First-principles data

| Crystal | Case | Method | Remark | Result |
|---|---|---|---|---|
| Al-terminated θ-CuAl2(110) / 3 atomic planes of N-terminated rock-salt TiN(111) / Al-terminated θ-CuAl2(110) junction | listed from the bottom up, matched at 7:19:7 surface cells, strained by up to 1.8%, each crystal's close-packed rows turned from the last one's by 10° then 10° | GGA-PBEsol | the same calculation in r2SCAN missed its lab check; an idealized interface; a layer is distorted or partly rebuilt; a lower structure may exist | W_ad (TiN/upper CuAl2) 1.99 J/m2 |
| C40 NbSi2(0001) / 7 atomic planes of N-terminated rock-salt TiN(111) / C40 NbSi2(0001) junction | listed from the bottom up, matched at 3:7:3 surface cells, strained by up to 3.3%, each crystal's close-packed rows turned from the last one's by 17° then 17° | GGA-PBEsol | the same calculation in r2SCAN missed its lab check; an idealized interface | interfacial work of adhesion between the TiN and the underlying NbSi2 3.30 J/m2 |